Formula, Case, Method, Remark, Result
gas-phase EI fragmentation e⁻ + ZrCl3{N(SiMe3)2} → ZrCl3⁺ + •N(SiMe3)2 + 2 e⁻, hmds: bis(trimethylsilyl)amido, ωB97M-V//ωB97X-D3(BJ), not checked against measurements, thermochemical threshold energy at 0 K 12.52 eV
the reactant complex of the gas-phase ligand exchange NiHCl + SiH4 → NiH2 + SiH3Cl, triplet, ωB97X-D3(BJ), -, entropy at 298 K and 1 bar relative to the separated reactants -123.5 J/(mol K); Ni-Si distance (additional bond between the two reactants) 2.46 Å; Ni-Si Mayer bond order (additional bond between the two reactants) 0.39; Ni-H distance (additional bond between the two reactants) 1.95 Å; Ni-H Mayer bond order (additional bond between the two reactants) 0.18; total Hirshfeld charge on the first reactant's atoms -0.22 e
hydroxylated (001) surface of monoclinic HfO2 with 7.6 bridging OH groups per nm², "C atom (in C3H8HfN; bonded to 3 H and C) of the adsorbed product of the step O-H* + (O)2Hf(NEtMe)2* → (O)3Hf(NEtMe)* + HNEtMe (earlier: Hf(NEtMe)4 binds at O-H and loses NEtMe as HNEtMe, then the grafted group loses NEtMe as HNEtMe to another O-H), coverage 0.95 per nm²", HSE06 ΔSCF on r²SCAN+rVV10 geometries, not checked against measurements; the product may have lower forms, core-level C 1s binding-energy shift (relative to C bonded to 3 H and C in gaseous Hf(NEtMe)4) -0.05 eV
monoclinic gallium(III) oxide, "complex of a Cl substitutional on O and a Li substitutional on Ga, charge -1, on the Ga site with 4 O at 1.84 to 1.87 Å and the O site with 3 Ga at 1.84 to 1.94 Å", r²SCAN, such values missed their lab check, "initial-state O 1s binding-energy shift from the perfect crystal (mean over 2 atoms 2.2 Å from the defect's centre, the lower in value of 2 sorts there) -1.77 eV; initial-state O 1s binding-energy shift from the perfect crystal (one atom 2.2 Å from the defect's centre, the higher in value of 2 sorts there) -1.37 eV; initial-state O 1s binding-energy shift from the perfect crystal (mean over 2 atoms 3.1 Å from the defect's centre) -0.41 eV; initial-state O 1s binding-energy shift from the perfect crystal (one atom 3.9 Å from the defect's centre, the 3rd highest in value of 3 sorts there) -0.45 eV; initial-state O 1s binding-energy shift from the perfect crystal (mean over 2 atoms 3.9 Å from the defect's centre, the 2nd highest in value of 3 sorts there) -0.34 eV; initial-state O 1s binding-energy shift from the perfect crystal (one atom 3.9 Å from the defect's centre, the highest in value of 3 sorts there) 0.01 eV"